DFT results

When La2Zn2CdGa2 (C2/m) is calculated with LDA, the volume per atom is 21.1 Å^3/atom.

We ran r²SCAN on the (010) surface of Cu$_2$Ti (Cmcm) (t$_{film}$ = 6.8 Å) and found that its average DOS within approximately ±0.4 eV of the Fermi level is 0.676 states/eV per atom.

When Ti3NbAl12 (Im-3m) is calculated with MACE-MPA-0 (machine-learned potential), the volume per atom is 15.6 Å^3/atom.

When Al$_2$CuAu$_4$Mg (R-3m) is calculated with GGA-PBEsol, the bulk modulus B is 134 GPa.

We ran r²SCAN on the (100) surface of CrP2 (C2/m) (7.1 Å film) and found that its avg. NN distance r$_{NN}$ is 2.307 Å, its distance between the top and bottom atomic planes of the slab is 5.316 Å and its minimum atomic pair distance r$_{min}$ is 2.262 Å.

When C$_\text{N}$ (next to 3 Nb and 3 Ta) in VNbTaN$_3$ (P3m1) (with 16.7% carbon) is calculated with PBEsol+DMFT, the largest paramagnetic-state d-shell local moment at long times is 0.090 μ_B and the highest instantaneous on-site magnetic moment of the d electrons is 1.688 μ_B.

When the (11-20) surface of Sc4Au3In (R-3m) (4.8 Å film) is calculated with GGA-PBEsol, the average DOS within approximately ±0.2 eV of the Fermi level is 1.082 states/eV per atom.

We ran r²SCAN on Ge7Si4C3 (Cm) and found that its average DOS within approximately ±0.4 eV of the Fermi level is 0.072 states/eV per atom.

When ordered In$_{0.5}$Ga$_{0.5}$P$_{0.5}$As$_{0.5}$ (Pmm2) is calculated with HSE, the volume per atom is 24.2 Å^3/atom.

When the (100) surface of TiYGe (I4/mmm) (t$_{film}$ = 6.0 Å) is calculated with r²SCAN, the average DOS within approximately ±0.2 eV of the Fermi level is 0.576 states/eV per atom, the spin polarisation of the electronic states near the Fermi level is 0.75 % and the maximum spin magnetic moment on a single atom is 1.593 μ_B.

When Ge$_\text{i}$ (q = 0) in SnGe$_5$Si$_8$ (R3m) (42 atoms per supercell) is calculated with GFN1-xTB (tight binding), the average DOS within approximately ±0.4 eV of the Fermi level is 0.199 states/eV per atom.

We ran SCAN+rVV10 on the (001) surface of Sc$_2$SbS (Pnma) (t$_{film}$ = 13.1 Å) and found that its average DOS within approximately ±0.2 eV of the Fermi level is 0.850 states/eV per atom.

We ran r²SCAN on Va$_\text{In}$ (q = 0) (next to 2 As and 2 P) in Ga$_3$In$_3$P$_4$As$_2$ (Pmm2) (pure-element reservoirs, 24-atom supercell) and found that its energy of formation is 2.93 eV.

We ran HSE on Ge$_5$Si (P2$_1$) and found that its enthalpy of formation is 0.19 eV per atom.

We ran r2SCAN+SOC on H$_\text{i}$ (q = 0) in TiHf$_6$N$_7$ (R-3) (28 atoms per supercell) and found that its average DOS within approximately ±0.4 eV of the Fermi level is 0.311 states/eV per atom.

We ran HSE on PdBaSb$_2$ (Cmcm) (remark: doubtful: it includes the strain energy of another functional's geometry) and found that its enthalpy of formation is -0.95 eV per atom.

When Al2S2ClBr (Cm) is calculated with r2SCAN+D3(BJ), the lattice parameter along the a axis is 13.87 Å, the lattice constant b is 3.673 Å and the c is 6.604 Å.

When Ga$_\text{Ir}$ (q = 0) in Ga$_5$IrHf (P4/mmm) (28 atoms per supercell) is calculated with r²SCAN, the average DOS within approximately ±0.4 eV of the Fermi level is 0.314 states/eV per atom.

When ordered IrAsTe$_{0.75}$Se$_{0.25}$ (R3) is calculated with vdW-DF2, the enthalpy of formation is -0.20 eV per atom.

When Nb substituting for Zn in ilmenite-type ZnSnO3 (R-3) (1 in 8) is calculated with HSE, the energy of substitution is 0.28 eV.

We ran mBEEF on Hg$_2$PdZr (P4/mmm) and found that its average DOS within approximately ±0.4 eV of the Fermi level is 0.819 states/eV per atom.

When the (010) surface of Mo$_4$V (C2/m) (t$_{film}$ = 8.7 Å) is calculated with r²SCAN, the average DOS within approximately ±0.2 eV of the Fermi level is 0.801 states/eV per atom.

We ran HSE on the (111) surface of Cu$_2$P (Fm-3m) (t$_{film}$ = 15.6 Å) and found that its average DOS within approximately ±0.2 eV of the Fermi level is 0.331 states/eV per atom.

When the (110) surface of Sr2P2O7 (C2/m) (17.0 Å film) is calculated with N12, the IP is 5.33 eV.

When Sb$_\text{S}$ (next to 2 Sn and 1 Zr) in ordered Zr$_{0.5}$Ti$_{0.5}$SnS$_4$ (P2/m) (1 of 16 replaced) is calculated with r2SCAN+SOC (remark: doubtful: it includes the strain energy of another functional's geometry), the energy of substitution is 1.70 eV.

We ran HSE on Va$_\text{P}$ (q = 0) (next to 2 Ga and 2 In) in ordered In$_{0.75}$Ga$_{0.25}$P$_{0.5}$Sb$_{0.5}$ (Pm) (32 atoms per supercell) and found that its average DOS within approximately ±0.4 eV of the Fermi level is 0.132 states/eV per atom.

We ran r²SCAN on the (010) surface of InGaPSb (Cm) (10.6 Å film) and found that its avg. NN distance r$_{NN}$ is 2.482 Å, its distance between the top and bottom atomic planes of the slab is 9.607 Å and its minimum atomic pair distance r$_{min}$ is 2.323 Å.

We ran HSE on the (100) surface of Ag7Al (I4/mmm) (6.1 Å film) (remark: doubtful: it includes the strain energy of another functional's geometry) and found that its surface formation energy is 0.91 J/m2.

When the (110) surface of Pd$_3$V$_2$ (I4/mmm) (t$_{film}$ = 5.7 Å) is calculated with HSE (remark: doubtful: it includes the strain energy of another functional's geometry), the surface formation energy is 2.01 J/m2.

We ran r²SCAN on the (110) surface of ordered Zr$_{0.8}$Ti$_{0.2}$C (I4/mmm) (t$_{film}$ = 6.9 Å) and found that its average DOS within approximately ±0.2 eV of the Fermi level is 0.148 states/eV per atom.

We ran SG4 on Si substituting for As (site 2 of 4) in InGa2Al3As6 (R3) (1 in 24) and found that its energy of substitution is 1.77 eV.

When the (10-10) surface of Zr$_8$NO$_2$ (P-3m1) (t$_{film}$ = 17.5 Å) is calculated with r²SCAN, the work function Φ is 3.17 eV.